DFT results

According to HSE06, PdF2 (P21/c) has an electronic permittivity of 3.37, a refractive index of 1.84, a birefringence of 0.379, a reflectance below the gap of 0.087 and an electronic polarisability of 4.24 Å³ per formula unit.

At the HSE06 level, cubic antiperovskite BiSr3N shows an electronic permittivity of 8.91, a refractive index of 2.99, a birefringence of 0.000, a reflectance below the gap of 0.248 and an electronic polarisability of 24.3 Å³ per formula unit.

According to r²SCAN, TeOF2 (P21, No. 4) has an electronic permittivity of 3.10, an ionic permittivity of 7.36, a refractive index of 1.76, a birefringence of 0.055, a reflectance below the gap of 0.076 and an electronic polarisability of 6.03 Å³ per formula unit.

According to r²SCAN, Zn2BaSi2O7 (Cmcm, No. 63) has an electronic permittivity of 2.88, an ionic permittivity of 6.07, a refractive index of 1.70, a birefringence of 0.047, a reflectance below the gap of 0.067 and an electronic polarisability of 15.5 Å³ per formula unit.

According to r²SCAN, GaInZn2O5 (P63/mmc, No. 194) has an electronic permittivity of 4.07, an ionic permittivity of 6.25, a refractive index of 2.02, a birefringence of 0.004, a reflectance below the gap of 0.114 and an electronic polarisability of 12.7 Å³ per formula unit.

According to HSE06, CaFeO2 (P-421m) has an electronic permittivity of 4.43, a refractive index of 2.10, a birefringence of 0.081, a reflectance below the gap of 0.127 and an electronic polarisability of 6.53 Å³ per formula unit.

According to r²SCAN+U and HSE06, CoBF5 (C2/c, No. 15) has an electronic permittivity of 1.91, an ionic permittivity of 2.02, a refractive index of 1.38, a birefringence of 0.042, a reflectance below the gap of 0.026 and an electronic polarisability of 4.96 Å³ per formula unit.

According to r²SCAN, BaSn4(PO4)6 (R-3) has an electronic permittivity of 2.77, an ionic permittivity of 4.32, a refractive index of 1.67, a birefringence of 0.024, a reflectance below the gap of 0.062 and an electronic polarisability of 42.1 Å³ per formula unit.

According to HSE06, TaSc3O7 (Cmcm, No. 63) has an electronic permittivity of 4.44, a refractive index of 2.11, a birefringence of 0.068, a reflectance below the gap of 0.127 and an electronic polarisability of 16.1 Å³ per formula unit.

At the r²SCAN level, MoLaO4Br (Pc, No. 7) shows an electronic permittivity of 4.38, an ionic permittivity of 9.91, a refractive index of 2.09, a birefringence of 0.036, a reflectance below the gap of 0.125 and an electronic polarisability of 14.8 Å³ per formula unit.

According to HSE06, Bi2MgCa2 (Cmc21, No. 36) has an electronic permittivity of 11.1, a refractive index of 3.33, a birefringence of 0.052, a reflectance below the gap of 0.289 and an electronic polarisability of 28.5 Å³ per formula unit.

According to HSE06, Ti4Pb2O9F2 (C2/m, No. 12) has an electronic permittivity of 4.97, a refractive index of 2.23, a birefringence of 0.061, a reflectance below the gap of 0.145 and an electronic polarisability of 28.8 Å³ per formula unit.